- Hf<sub>2</sub>ZrMoN<sub>2</sub> (Amm2, No. 38): PET-OMat-S (machine-learned potential) (remark: without LO-TO splitting) highest zone-center phonon frequency 593 cm⁻¹
- Co3Ni (P-6m2), -0.5% biaxial strain in the (0001) plane: PBEsol+SOC density of states within about 0.2 eV of the Fermi level 0.982 states/eV per atom, largest spin moment on one atom 1.628 μB, largest orbital moment on one atom, in size 0.069 μB
- TiIr<sub>2</sub>Ga (I4/mmm, No. 139), uniaxially strained by -3% along [001]: HSE06 volume 14 Å³ per atom
- AuRh<sub>7</sub> (Fm-3m, No. 225): GFN1-xTB (tight binding) bulk modulus 181 GPa